{"compound": "hexagonal Sc3Au2CuZn3", "space_group": "P-62m", "method": "HSE", "density of states within about 0.2 eV of the Fermi energy [states/eV per atom]": 0.476}